Task: estimate the r²SCAN result for a Ga dangling bond with three N back-bonds plus an added O atom near the interface between Al₂O₃ and Al₀.₂₅Ga₀.₇₅N(0001) (at a depth of 0.8 Å in Al₀.₂₅Ga₀.₇₅N, measured from interface 1 between its Ga face (0001) and Al₂O₃) (remark: one site in one model; shallow levels aren't counted; a lower structure may be missing; the passivant also bonds to other atoms).
Answer: stable charge state at the VBM of Al₀.₂₅Ga₀.₇₅N 1 e and lowest-energy charge state with the Fermi level at the Al₀.₂₅Ga₀.₇₅N CBM -1 e

Task: estimate the HISS result for interstitial hydrogen near the interfaces of SiO₂ with the two polar faces of Al₀.₂₅Ga₀.₇₅N (interface 2: SiO₂ on the (0001̄) N-terminated face of Al₀.₂₅Ga₀.₇₅N, site 2.6 Å into the Al₀.₂₅Ga₀.₇₅N, bonded to 1 N at q = +1, to 3 Al at q = -1) (remark: one site in one model; shallow levels aren't counted; its depth differs with its charge).
Answer: stable charge state at the VBM of Al₀.₂₅Ga₀.₇₅N 1 e and lowest-energy charge state with the Fermi level at the Al₀.₂₅Ga₀.₇₅N CBM -1 e

Q: What does HISS give for an Al vacancy near the interface of Si₃N₄ on the polar faces of Al₀.₂₅Ga₀.₇₅N (5.8 Å into the Al₀.₂₅Ga₀.₇₅N from interface 1, the metal face, (0001), of Al₀.₂₅Ga₀.₇₅N against Si₃N₄, site bonded to 4 N) (remark: one site in one model; shallow levels aren't counted; the defect moves or rebonds away from this site; a broken-symmetry spin state)?
A: The stable charge state at the VBM of Al₀.₂₅Ga₀.₇₅N is 4 e and the lowest-energy charge state with the Fermi level at the Al₀.₂₅Ga₀.₇₅N CBM is -3 e.